Computed values

* HgCd2S2Se in I-4m2: DFT (LDA) Hill-averaged shear modulus G_H 16.59 GPa, VRH-averaged elastic modulus E 45.87 GPa, second-order elastic constant C11 94.62 GPa, second-order elastic constant C12 42.86 GPa, second-order elastic constant C13 58.83 GPa
* CsKBr2 in R-3m, no. 166: PET-MAD-S 1.6 (machine-learned potential) Hill-averaged shear modulus G_H 7.17 GPa, VRH-averaged elastic modulus E 18.05 GPa, second-order elastic constant C11 20.49 GPa, second-order elastic constant C12 5.88 GPa, second-order elastic constant C13 9.92 GPa, second-order elastic constant C33 20.67 GPa